First-principles data

Within r²SCAN, Co3Pt4Cu5 in P3m1, No. 156 is found to have a net spin moment of 0.51 μ_B/atom.

Within PBEsol, Fe2BC in P-6m2, No. 187 (at the lattice parameters of Ru2BC) is found to have a net spin moment of 0.25 μ_B/atom.

Within MN15-L, TiMnCo4 in F-43m, No. 216 (+3% (001) biaxial strain) (remark: doubtful) is found to have a net spin moment of 1.58 μ_B/atom.

KMnSb in P4/nmm, No. 129 was studied in PBEsol+U+SOC, where its net spin moment equals 0.00 μ_B/atom.

Within HSE06, Ba2SrFe3O9 in P-3m1 (+0.75% shear strain between [11-20] and [1-100]) is found to have a net spin moment of 0.80 μ_B/atom.

Nb4Mn4Ru4Al3Ga in P-43m was studied in vdW-DF-cx, where its net spin moment equals 0.22 μ_B/atom.

RuNiPtTi in F-43m was studied in LDA, where its net spin moment equals 0.12 μ_B/atom.

Within r²SCAN, Ni2Co7 in Immm, No. 71 (+2% (100) biaxial strain) is found to have a net spin moment of 1.61 μ_B/atom.

Within r²SCAN, Mn2Co3Pt4Ni3 in P2/m, No. 10 is found to have a net spin moment of 1.39 μ_B/atom.

Y3Cr5O12 in Ia-3d, No. 230 was studied in rev-vdW-DF2+U, where its net spin moment equals 0.75 μ_B/atom.

Within vdW-DF-cx, CrAs2 in Pnnm (spins 90° spiral) is found to have a net spin moment of 0.00 μ_B/atom.

Within TM, FeCo9Pt2 in P3m1, No. 156 (+2% (11-20) biaxial strain) is found to have a net spin moment of 1.58 μ_B/atom.